{"formula": "InGaZnO4 in the amorphous state", "case": "O atom (bonded to 1 In, 1 Ga and 2 Zn; 2.81 Å from the defect) at an O vacancy with one H 2.7 Å away (charge -1; as H on metal; the missing O was bonded to 1 In and 3 Zn; the metals nearest to the vacant site are In at 1.4 Å, Zn at 2.2 Å, Zn at 2.4 Å, Zn at 3.0 Å and In at 3.2 Å)", "xc": "HSE06 on r²SCAN geometries", "remark": "such values missed their lab check; a learned potential made the glass; metals trap two of the electrons, and in HSE06 such forms are almost never as stable as charge +1; includes a lasting rearrangement of the glass", "C_Q(¹⁷O) [MHz]": -3.33}
{"formula": "amorphous indium gallium oxide with an atomic In:Ga ratio of 1:2", "case": "Ga atom (bonded to 5 O; 2.69 Å from the defect) at an O vacancy holding two H (charge +2; as one H on metal and a hydroxyl; the missing O was bonded to 2 Ga; nearest metals Ga at 1.8 Å, Ga at 2.0 Å, Ga at 2.7 Å, In at 3.3 Å and In at 3.5 Å)", "xc": "DFT-r2SCAN", "remark": "such values missed their lab check; a learned potential made the glass", "⁷¹Ga QCC (C_Q) [MHz]": 14.6, "EFG asymmetry parameter η": 0.14}
{"formula": "cubic Mo (molybdenum)", "sg": "Im-3m, No. 229", "case": "Ti randomly substituted for Mo, c = 12.0/100 per lattice site", "xc": "DFT-PBEsol", "atomic RMSD from ideal lattice sites [Å]": 0.02, "greatest principal strain in any simulation cell with respect to the perfect crystal of equal volume, uncertain by ≤2 points [%]": 0.1}
{"formula": "amorphous gallium zinc oxide with an atomic Ga:Zn ratio of 2:1", "case": "O atom (bonded to 2 Ga and 1 Zn; 2.85 Å from the defect) at interstitial H (charge -1; as H on metal; nearest metals Ga at 1.5 Å, Zn at 2.2 Å, Ga at 2.7 Å, Ga at 3.2 Å and Zn at 3.7 Å)", "xc": "HSE06 on r²SCAN geometries", "remark": "such values missed their lab check; a learned potential made the glass; usually not the lowest form at this charge", "C_Q(¹⁷O) [MHz]": 4.18}